First-principles data

GGA-PBEsol run on trigonal Cs2SnH6 in #164 finished: softest optical mode frequency at q = 0 (negative if unstable) = 58.69 cm-1
GGA-PBEsol run on MoN2 in P63/mmc (remark: without LO-TO splitting) finished: ω_max(Γ) = 1138 cm-1
WC run on hexagonal LiF in #194 finished: calculated lowest direct band-gap energy E_dir = 7.678 eV; vs experiment: LiF (Fm-3m): band gap 14.2 eV (bulk)
GGA-PBEsol run on monoclinic Nb2Mo2CN3 in #6 (remark: without LO-TO splitting) finished: ω_max(Γ) = 682 cm-1
r²SCAN run on orthorhombic RbAsH2 in #44 finished: hole effective mass mh* harmonically averaged over directions = 0.631 m_e
GGA-PBEsol run on rhombohedral AlPt2Zn2Ga2 in #166 (remark: doubtful: the cell is unstable against strain in DFT) finished: C11 = -22.22 GPa, C12 = 397.4 GPa, C13 = 66.87 GPa, C33 = 175.3 GPa, C44 = -136.2 GPa
PBEsol+DMFT run on 3R-MoSe2, +1.5% [11-20] uniaxial strain finished: largest persistent d-electron local moment in the paramagnet = 0.000 μB, largest equal-time local magnetic moment of any d shell = 1.760 μB
rVV10 run on orthorhombic S in #67, at 0.5 GPa finished: softest optical mode frequency at q = 0 (negative if unstable) = 83.92 cm-1
Stillinger-Weber (force field) run on Hg2Zn3Se4Te in R3m, at 2 GPa finished: softest optical mode frequency at q = 0 (negative if unstable) = 31.79 cm-1
rVV10 run on monoclinic ordered AlSI0.5Br0.5 in #8 finished: bulk modulus B0 = 18 GPa
GGA-PBEsol run on cubic ordered Mg0.75Hg0.25S in #215 finished: Poisson's ratio νH in the Hill approximation = 0.365, polycrystalline P-wave velocity = 4.771 km/s, aggregate shear-wave velocity VS = 2.201 km/s, θD^el = 258.9 K
r2SCAN+rVV10 run on monoclinic ordered Ba2Si0.5Ge0.5S2Se2 in #6 finished: volume = 28.6 Å³ per atom
GGA-PBEsol run on hexagonal AlSb in #194 finished: softest optical mode frequency at q = 0 (negative if unstable) = 105.9 cm-1
HSE06 run on orthorhombic Mo2Ru2CoIrSi6 in #42 finished: volume = 14.9 Å³ per atom
MEAM (force field) run on MoPt2-type VNi2, +3% [001] uniaxial strain (remark: without LO-TO splitting) finished: ω_max(Γ) = 368 cm-1
r²SCAN run on pyrite-type SiN2 finished: softest optical mode frequency at q = 0 (negative if unstable) = 418.6 cm-1, Tr(κL)/3 at 300 K = 213.3 W/m·K, Tr(κL)/3 at 300 K with zero isotopic mass variance = 230.9 W/m·K
optB88-vdW run on tetragonal Li2ZnSiTe4 in #121 (remark: doubtful) finished: hole effective mass mh* harmonically averaged over directions = 0.929 m_e
PBEsol+D3(BJ) run on hexagonal Li6PN in #187, superlattice, 1/1 stacking finished: formation energy per atom = -0.53 eV atom⁻¹
GGA-PBEsol run on monoclinic Ca2IrRhAg in #8 finished: volume = 20.7 Å³ per atom
LDA run on trigonal B6As5N in #157 finished: calculated energy band gap = 1.10 eV
HSE06 run on monoclinic NaSr2AcTe2Se2 in #10 finished: calculated lowest direct band-gap energy E_dir = 2.117 eV
PBEsol+U run on trigonal LaMnSbO6 in #149 finished: volume = 13.2 Å³ per atom
PET-OMAD-S (machine-learned potential) run on cubic ordered In0.75Ga0.25 in #221, keeping the Mg3Ga lattice (remark: without LO-TO splitting) finished: ω_max(Γ) = 168 cm-1
r²SCAN run on Ga3AlP2Sb2 in Cmm2, +1.5% uniaxial strain along [001] finished: energy relative to the unstrained structure = 1.413 meV/atom, uniaxial stress (tension positive) = 1.251 GPa
LDA run on rock-salt TaC in #225, -1.5% [111] uniaxial strain finished: softest optical mode frequency at q = 0 (negative if unstable) = 576.5 cm-1
GLLB-SC run on TlSbF6 in R-3m, +3% shear strain between [1-100] and [11-20] finished: calculated energy band gap = 6.60 eV
GGA-PBEsol run on NiAs-type NbS in #194 finished: DOS near EF (about ±0.2 eV) = 0.664 states/eV per atom, mean magnitude of the group velocity on the Fermi surface = 5.392 10⁵ m/s, isotropically averaged Drude plasma energy = 6.317 eV, in-plane Drude plasma frequency = 6.395 eV, Drude plasma energy ħω_p along the c axis = 6.159 eV, direction-averaged ρλ = 7.727 10⁻¹⁶ Ω m²
rVV10 run on monoclinic SiTeH2 in #8 finished: crystal density = 2.841 g cm⁻³, mean nearest-neighbour distance = 1.734 Å, lattice constant a = 6.727 Å, b lattice parameter = 3.879 Å, conventional-cell β = 109.2 °, mean Te-site bond distance (CN = 3) = 2.717 Å
rev-vdW-DF2 run on hexagonal ZnWN2 in #186 finished: calculated energy band gap = 0.00 eV
r²SCAN run on Zr2NbIr2 in Immm finished: bulk modulus B0 = 189 GPa
GGA-PBEsol run on rhombohedral Li5HF4 in #166, biaxially strained by +3% in the (0001) plane, cell otherwise fixed finished: calculated energy band gap = 4.98 eV
AM05 run on Pb4S2SeTe in I-4m2, at 1.5 GPa finished: volume = 27.9 Å³ per atom